r²SCAN, of the electrons alone, at long wavelengths predicts that Ca(BF4)2 (space group I4/m) has a birefringence of 0.001 and a refractive index of 1.321. Experimentally, Ca(BF4)2 (Pbca) has a size of the birefringence of 0.002 (single crystal, at 589 nm) and a refractive index of 1.36 (single crystal, at 589 nm, middle principal value).
r²SCAN+rVV10 predicts that Pb₂SnBr₆ (space group C2/m) (remark: without LO-TO splitting) has a top optical phonon of 153 cm-1.
r²SCAN+rVV10 gives PbZn₂PI₃ (space group Amm2) a computed band gap of 1.05 eV.
r²SCAN+rVV10 gives Ruddlesden-Popper strontium orthotitanate a mean electron mass of 0.67 m_e.
PBE predicts that PdO₂ (palladium dioxide) (space group R3̄m) has a computed band gap of 1.21 eV.
r²SCAN+D4 gives MoS2 (space group P-6m2) a density of 4.47 g/cm³ and an energy above competing phases of 22 meV/atom. Experiment gives MoS2 (molybdenite, P63/mmc) a density of 5.06 g/cm³.
PBEsol with the coupling to phonons gives ZrBe₂ (space group P6₃/mmc) a Sommerfeld coefficient γ of 2.33 mJ/(mol K²).
r2SCAN gives Li₂CaZrSe₄ (space group C2) a volume of 22.5 Å³/atom.
r²SCAN+rVV10 gives BaBiO₂Cl (space group Cmcm) a density of 6.39 g/cm³, an energy above competing phases of -62 meV/atom and a cohesive energy of 4.66 eV/atom.
linear response in PBEsol predicts that YSc2S3 (space group P63/mmc) has an electron-phonon coupling λ of 0.50.
AMSET in r²SCAN predicts that Ca₃N₂H₄ (space group R3̄m) (temperature: 300, carriers: electrons, doping: 19) has a Seebeck coefficient with 10¹⁹ electrons per cm³ at 300 K by AMSET of -399 μV/K.
r2SCAN gives Na₃VSe₄ (space group I4̄3m) a hole mass in the heaviest direction of 0.747 mₑ, a holes' distance to the next band at their edge of 0.00 eV and a complexity factor of the electrons of 1.9.
r2SCAN predicts that TaNb3 (space group Fm-3m) has a net moment of 0.00 μB/atom.
r2SCAN predicts that Li₃Au₂I₅ (space group C222₁) has a volume of 34.5 Å³/atom.
r2SCAN gives Tl₃GaF₆ (space group Fm3̄m) a density of 7.30 g/cm³, an energy above competing phases of 32 meV/atom and a cohesive energy of 3.77 eV/atom.
r2SCAN gives γ′-vanadium(V) oxide a computed band gap of 1.53 eV. When V2O5 (Pmmn) is measured, the band gap is 2.23 eV.